First-principles data

Within harmonic transition-state theory on RPBE//rev-vdW-DF2, cyclo[CH₂CH₂CH₂CH₂CH₂CH₂CH₂CH](ads) → cyclo[CH₂CH₂CH₂CH₂CH₂CH₂CHCH](ads) + H(ads) on Al/Cu-terminated CuAl(001) (η2 phase, axes b < c < a) is found to have a log10 of the forward rate constant in s⁻¹ (200 °C) of 3.9, a log10 of the forward rate constant in s⁻¹ (300 °C) of 5.6, a log10 of the forward rate constant in s⁻¹ (400 °C) of 6.7 and a log10 of the backward rate constant in s⁻¹ (300 °C, per site at unit coverages) of 6.6.
Within harmonic transition-state theory on optB88-vdW//rev-vdW-DF2, the dissociation of adsorbed Si₃H₈ into adsorbed SiH₃SiHSiH₃ and H on the Cl-covered, Si-terminated CoSi₂(111) surface (9.0 Cl nm⁻²) (slab cell with a surface area of 1.12 nm²) (remark: the same calculation in rev-vdW-DF2 missed its lab check on clean surfaces' barriers; the surface itself rearranges; the layer rearranges into a higher form than its reference, and a lower one may exist; may include a further rebuilding of the surface) is found to have a log10 of the forward rate constant in s⁻¹ (200 °C) of -12.7, a log10 of the forward rate constant in s⁻¹ (300 °C) of -8.6, a log10 of the forward rate constant in s⁻¹ (400 °C) of -5.6, a log10 of the backward rate constant in s⁻¹ (300 °C, per site at unit coverages) of 5.7 and a log10 of the reaction probability per collision from the gas (300 °C, if the layer doesn't block it) of -20.6.
the reaction Mo(N(CH3)2)4* + H* → Mo(N(CH3)2)3* + HN(CH3)2* on Mo(321) precovered with 10.8 H per nm² (slab cell with a surface area of 1.67 nm²) was studied in harmonic transition-state theory on rev-vdW-DF2 (remark: this method missed its lab check on clean surfaces' barriers; only an estimate, as no saddle converged; may be too fast, as any rise to the separated fragments isn't counted), where its log10 of the forward rate constant in s⁻¹ (200 °C, per site at unit coverages) equals 4.3, its log10 of the forward rate constant in s⁻¹ (300 °C, per site at unit coverages) equals 6.0 and its log10 of the forward rate constant in s⁻¹ (400 °C, per site at unit coverages) equals 7.3.
the reaction SiH2I2* → SiHI2* + H* on Ni/Si-terminated NiSi(111) precovered with 1.9 acac per nm² (1.54 nm² cell, acac: acetylacetonate) was studied in harmonic transition-state theory on r2SCAN+rVV10//rev-vdW-DF2 (remark: the same calculation in rev-vdW-DF2 missed its lab check on clean surfaces' barriers; a lower path may have been missed; the saddle is mainly another motion than the bond's breaking), where its log10 of the forward rate constant in s⁻¹ (200 °C) equals 11.6, its log10 of the forward rate constant in s⁻¹ (300 °C) equals 11.7, its log10 of the forward rate constant in s⁻¹ (400 °C) equals 11.8, its log10 of the backward rate constant in s⁻¹ (300 °C, per site at unit coverages) equals 0.6 and its log10 of the reaction probability per collision from the gas (300 °C, if the layer doesn't block it) equals -0.3.
Within harmonic transition-state theory on RPBE//rev-vdW-DF2, the reaction OC(O)CHCO* → CHC(O)O* + CO* on Rh(100) is found to have a log10 of the forward rate constant in s⁻¹ (200 °C) of 10.9, a log10 of the forward rate constant in s⁻¹ (300 °C) of 11.6, a log10 of the forward rate constant in s⁻¹ (400 °C) of 12.0 and a log10 of the backward rate constant in s⁻¹ (300 °C, per site at unit coverages) of 1.5.
Within harmonic transition-state theory on optB88-vdW//rev-vdW-DF2, the reaction Al(N(CH3)2)* → Al* + N(CH3)2* on Al/Cu-terminated θ-CuAl2(101) (remark: the same calculation in rev-vdW-DF2 missed its lab check on barriers) is found to have a log10 of the forward rate constant in s⁻¹ (200 °C) of 8.2, a log10 of the forward rate constant in s⁻¹ (300 °C) of 9.1, a log10 of the forward rate constant in s⁻¹ (400 °C) of 9.7 and a log10 of the backward rate constant in s⁻¹ (300 °C, per site at unit coverages) of 8.7.
the elementary step CH₃CHCH* + * → CH₂CHCH* + H* on Ir(100) was studied in harmonic transition-state theory on RPBE//rev-vdW-DF2, where its log10 of the forward rate constant in s⁻¹ (200 °C) equals 7.3, its log10 of the forward rate constant in s⁻¹ (300 °C) equals 8.2, its log10 of the forward rate constant in s⁻¹ (400 °C) equals 8.8 and its log10 of the backward rate constant in s⁻¹ (300 °C, per site at unit coverages) equals 4.4.
the reaction Si(CH3)(N(C(CH3)(NCH(CH3)2))(CH(CH3)2))* → SiN(C(CH3)(NCH(CH3)2))(CH(CH3)2)* + CH3* on Co(0001) was studied in harmonic transition-state theory on rev-vdW-DF2 (remark: this method missed its lab check on barriers), where its log10 of the forward rate constant in s⁻¹ (200 °C) equals -3.9, its log10 of the forward rate constant in s⁻¹ (300 °C) equals -1.1, its log10 of the forward rate constant in s⁻¹ (400 °C) equals 0.9 and its log10 of the backward rate constant in s⁻¹ (300 °C, per site at unit coverages) equals 0.4.
the elementary step WOCl₄* → WCl₄* + O* on the Si termination of tetragonal WSi₂(112) at 6.4 nm⁻² Cl precoverage (slab cell with a surface area of 1.24 nm²) was studied in harmonic transition-state theory on r2SCAN+rVV10//rev-vdW-DF2 (remark: the same calculation in rev-vdW-DF2 missed its lab check on clean surfaces' barriers; the surface itself rearranges; the layer has a lower arrangement that the search missed; the saddle has no imaginary mode on a rigid slab; the layer rearranges into a higher form than its reference, and a lower one may exist; may include a further rebuilding of the surface; DFT didn't follow the whole path; the saddle is mainly another motion than the bond's breaking; may be too fast, as any rise to the separated fragments isn't counted), where its log10 of the forward rate constant in s⁻¹ (200 °C) equals -2.6, its log10 of the forward rate constant in s⁻¹ (300 °C) equals -0.2 and its log10 of the forward rate constant in s⁻¹ (400 °C) equals 1.5.
Within harmonic transition-state theory on rev-vdW-DF2, Al(C₂H₅)Cl₂(a) → AlCl₂(a) + C₂H₅(a), RuAl(110), Al/Ru termination (remark: this method missed its lab check on barriers) is found to have a log10 of the forward rate constant in s⁻¹ (200 °C) of 8.6, a log10 of the forward rate constant in s⁻¹ (300 °C) of 9.3, a log10 of the forward rate constant in s⁻¹ (400 °C) of 9.9, a log10 of the backward rate constant in s⁻¹ (300 °C, per site at unit coverages) of 9.4 and a log10 of the reaction probability per collision from the gas (300 °C) of 0.0.
adsorbed H₂O + adsorbed I → adsorbed HI + adsorbed OH on Al-terminated Ni₂Al₃(101̄1) was studied in harmonic transition-state theory on r2SCAN+rVV10//rev-vdW-DF2 (remark: the same calculation in rev-vdW-DF2 missed its lab check on barriers; a lower minimum lies just before the saddle), where its log10 of the forward rate constant in s⁻¹ (200 °C, per site at unit coverages) equals 3.9, its log10 of the forward rate constant in s⁻¹ (300 °C, per site at unit coverages) equals 5.4 and its log10 of the forward rate constant in s⁻¹ (400 °C, per site at unit coverages) equals 6.5.
Within harmonic transition-state theory on optB88-vdW//rev-vdW-DF2, the reaction CH₃OH* + O* → CH₃O* + OH* on Ru(0001) precovered with 9.8 O per nm² (slab cell with a surface area of 1.02 nm²) (remark: the same calculation in rev-vdW-DF2 missed its lab check on clean surfaces' barriers) is found to have a log10 of the forward rate constant in s⁻¹ (200 °C, per site at unit coverages) of 9.7, a log10 of the forward rate constant in s⁻¹ (300 °C, per site at unit coverages) of 10.2, a log10 of the forward rate constant in s⁻¹ (400 °C, per site at unit coverages) of 10.6 and a log10 of the backward rate constant in s⁻¹ (300 °C, per site at unit coverages) of 12.1.
Within harmonic transition-state theory on rev-vdW-DF2, the surface reaction MoO₂Br₂(a) → MoOBr₂(a) + O(a) on the Si termination of Mo₃Si(110) in the presence of 8.9 preadsorbed Si atoms per nm² (slab cell with a surface area of 1.35 nm²) (remark: this method missed its lab check on clean surfaces' barriers; may be too fast, as any rise to the separated fragments isn't counted) is found to have a log10 of the forward rate constant in s⁻¹ (200 °C) of 9.3, a log10 of the forward rate constant in s⁻¹ (300 °C) of 10.0, a log10 of the forward rate constant in s⁻¹ (400 °C) of 10.4 and a log10 of the reaction probability per collision from the gas (300 °C) of 0.0.
the elementary step MoF₅* → MoF₄* + F* on the Si termination of tetragonal MoSi₂(112) at 19.4 nm⁻² Mo precoverage (slab cell with a surface area of 1.24 nm²) was studied in harmonic transition-state theory on RPBE//rev-vdW-DF2 (remark: the surface itself rearranges; an adsorbed state may be short-lived; it may split as it lands; the barrier may be far too high, as the top wasn't joined to the reactant; no saddle, as the path falls straight to the products; may be too fast, as any rise to the separated fragments isn't counted; further bonds break past the saddle), where its log10 of the forward rate constant in s⁻¹ (200 °C) equals 6.1, its log10 of the forward rate constant in s⁻¹ (300 °C) equals 7.4 and its log10 of the forward rate constant in s⁻¹ (400 °C) equals 8.3.
Within harmonic transition-state theory on RPBE//rev-vdW-DF2, Al(C₂H₅)₂* → Al(C₂H₅)* + C₂H₅* on Al-terminated NiAl(100) is found to have a log10 of the forward rate constant in s⁻¹ (200 °C) of 11.5, a log10 of the forward rate constant in s⁻¹ (300 °C) of 11.6, a log10 of the forward rate constant in s⁻¹ (400 °C) of 11.7 and a log10 of the backward rate constant in s⁻¹ (300 °C, per site at unit coverages) of 2.5.
the reaction Mo(C6H6)2* → Mo(C6H6)* + C6H6* on Si-terminated Mo5Si3(110) was studied in harmonic transition-state theory on rev-vdW-DF2 (remark: this method missed its lab check on barriers; the path may rise further; only an estimate, as no saddle converged), where its log10 of the forward rate constant in s⁻¹ (200 °C) equals -9.4, its log10 of the forward rate constant in s⁻¹ (300 °C) equals -5.4, its log10 of the forward rate constant in s⁻¹ (400 °C) equals -2.6, its log10 of the backward rate constant in s⁻¹ (300 °C, per site at unit coverages) equals -24.3 and its log10 of the reaction probability per collision from the gas (300 °C) equals -13.0.
the reaction Hf(MeCp)(NH3)* → Hf(MeCp)(NH2)* + H* on Hf/N-terminated HfN(100) was studied in harmonic transition-state theory on rev-vdW-DF2 (remark: this method missed its lab check on barriers; the barrier may be too low, as DFT didn't follow the whole path), where its log10 of the forward rate constant in s⁻¹ (200 °C) equals 10.9, its log10 of the forward rate constant in s⁻¹ (300 °C) equals 11.1, its log10 of the forward rate constant in s⁻¹ (400 °C) equals 11.2 and its log10 of the backward rate constant in s⁻¹ (300 °C, per site at unit coverages) equals -6.1.
Within harmonic transition-state theory on optB88-vdW//rev-vdW-DF2, the dissociation of adsorbed Si₃H₈ into adsorbed SiH₃SiH₂SiH₂ and H on the I-covered, Si-terminated TaSi₂(101̄2) surface (6.5 I nm⁻²) (slab cell with a surface area of 1.53 nm²) (remark: the same calculation in rev-vdW-DF2 missed its lab check on clean surfaces' barriers; the surface itself rearranges; an adsorbed state may be short-lived; it may split as it lands; the search may have missed a lower arrangement of the layer; the barrier may be far too high, as the top wasn't joined to the reactant; no saddle, as the path falls straight to the products; further bonds break past the saddle) is found to have a log10 of the forward rate constant in s⁻¹ (200 °C) of -11.6, a log10 of the forward rate constant in s⁻¹ (300 °C) of -7.7 and a log10 of the forward rate constant in s⁻¹ (400 °C) of -5.0.
Within harmonic transition-state theory on rev-vdW-DF2, the surface reaction SiHOCH₃* → SiOCH₃* + H* over ZrSi₂(021), Si-terminated, axes c < a < b (remark: this method missed its lab check on barriers; the barrier may be too low, as DFT didn't follow the whole path) is found to have a log10 of the forward rate constant in s⁻¹ (200 °C) of 11.8, a log10 of the forward rate constant in s⁻¹ (300 °C) of 12.2, a log10 of the forward rate constant in s⁻¹ (400 °C) of 12.5 and a log10 of the backward rate constant in s⁻¹ (300 °C, per site at unit coverages) of 5.3.